RhPdAuIn2 (311) surface [Cmmm] / r2SCAN+rVV10 / surface formation energy: 1.3 J/m^2
ZrAs2 (110) surface [Pnnm] / r2SCAN / surface formation energy: 0.9 J/m^2
Li3Ag2AuGa4Al2O12 (001) surface [C2/m] / r2SCAN (remark: may be polar) / surface formation energy: 2.3 J/m^2
Na2As7Te12 (001) surface [C2/m] / r2SCAN / surface formation energy: 0.1 J/m^2
TmCoGa5 (113) surface [P4/mmm], non-spin-polarized / r2SCAN / surface formation energy: 1.3 J/m^2
Na3AgSn2S6 (10-1) surface [C2/m] / r2SCAN+rVV10 / surface formation energy: 0.5 J/m^2
SrPd2As2 [I4/mmm], (104) surface / r2SCAN / surface formation energy: 0.7 J/m^2
La6PdGa2 (30-31) surface [P-62m] / r2SCAN / surface formation energy: 0.9 J/m^2
Ca2Pd2Ga [Immm], (112) surface / r2SCAN / surface formation energy: 0.9 J/m^2
NbMoO4 (110) surface [P2/c] / r2SCAN / surface formation energy: 1.5 J/m^2
Co5Si (11-20) surface [P-3m1] / r2SCAN / surface formation energy: 2.2 J/m^2
Ba6AgS5 [C2/m], (10-1) surface / r2SCAN+rVV10 / surface formation energy: 0.5 J/m^2
HfB4O8 (001) surface [C2/c] / r2SCAN / surface formation energy: 0.8 J/m^2
alpha-SrAl2O4 (010) surface / r2SCAN+rVV10 / surface formation energy: 1.6 J/m^2
NbV2Si (211) surface [P42/mmc] / r2SCAN / surface formation energy: 2.3 J/m^2
Hf2MnIr (111) surface [P4/mmm], non-spin-polarized / r2SCAN / surface formation energy: 2.5 J/m^2
Mo2NiRu (211) surface [Pmmn], non-spin-polarized / r2SCAN / surface formation energy: 2.8 J/m^2
MgAs2O4 (201) surface [P42/mbc] / r2SCAN+U / surface formation energy: 0.5 J/m^2
Cu24Al7Sb [Imm2], (301) surface / r2SCAN / surface formation energy: 1.4 J/m^2
ScZrFe4 (111) surface [F-43m] / r2SCAN / surface formation energy: 2.3 J/m^2
Sc4TaC4 [C2/m], (31-2) surface / r2SCAN / surface formation energy: 1.4 J/m^2
CaSnSe2 (110) surface [P4/mmm] / r2SCAN+rVV10 / surface formation energy: 0.5 J/m^2
BeS (40-1) surface [P21] / r2SCAN / surface formation energy: 0.6 J/m^2
PdPt3Pb4 (21-30) surface [P63/mmc] / r2SCAN / surface formation energy: 0.8 J/m^2
Nd2AlN3 [C2/c], (023) surface / r2SCAN / surface formation energy: 1.4 J/m^2
BaZrO2Te (110) surface [P4mm] / r2SCAN (remark: may be polar) / surface formation energy: 1.5 J/m^2
MnIrB2 (110) surface [Amm2] / r2SCAN / surface formation energy: 1.4 J/m^2
Zr24GeO47 (10-2) surface [P1] / r2SCAN / surface formation energy: 1.3 J/m^2
KZr4AlC2O2 (0001) surface [P63/mmc] / r2SCAN / surface formation energy: 0.6 J/m^2
(CS2)(S12) [R-3m], (21-31)-oriented surface / r2SCAN+rVV10 / surface formation energy: 0.2 J/m^2
PbSm2ZrO7 (112) surface [P-4m2] / r2SCAN / surface formation energy: 1.2 J/m^2
InAlP2 [P41212], (302) surface / r2SCAN+rVV10 / surface formation energy: 0.8 J/m^2